1. non-crystalline In–Ga–Zn oxide with [In]:[Ga]:[Zn] = 1:1:2, O atom (neighbours Zn at 1.98 Å (which has 4 O), Zn at 1.99 Å (4 O), In at 2.10 Å (5 O), In at 2.38 Å (6 O); 2.43 Å from the defect) at an O vacancy (charge +1; the missing O was bonded to 1 In and 2 Zn; nearest metals Zn at 1.7 Å, Zn at 2.2 Å, In at 2.2 Å, Zn at 2.8 Å and In at 3.2 Å): HSE06 on r2SCAN geometries (remark: a learned potential made the glass; it may ionize in a larger cell; this form is never the stable one in HSE06) s-orbital spin population in the atom's PAW sphere 0.005 electrons, p-projected spin density integrated over the atomic PAW sphere 0.036 electrons